Q: What does r2SCAN+D3(BJ) give for HfZrGe₂O₈ in I4̄m2, No. 119 ((100) biaxial strain, ε = +1.5%)?
A: The calculated energy band gap is 4.87 eV.

Task: estimate the DD-r2SCANH result for YScF₆ in Fm3̄m, No. 225.
Answer: calculated energy band gap 13.36 eV

Task: estimate the PBEsol result for Al₄C₂SSe in I4̄, No. 82.
Answer: calculated energy band gap 1.35 eV

Q: What does PBEsol+D3 give for cubic antiperovskite Sr₃SnO (+0.8% [001] uniaxial strain)?
A: The calculated energy band gap is 0.00 eV.

Task: estimate the HSE06 result for Ba₂Zn₃CdO₆ in C2, No. 5.
Answer: calculated energy band gap 2.67 eV

Q: What does MVS give for Sc2HfNbGe2 in P-4m2 (on the lattice of Sc2TiNbGe2)?
A: The calculated energy band gap is 0.00 eV.

Q: What does LAK give for TiC in P-6m2 (on the lattice of TiN)?
A: The calculated energy band gap is 0.00 eV.

Task: estimate the PBEsol result for Sc₂SbSe in R3m, No. 160.
Answer: calculated energy band gap 0.00 eV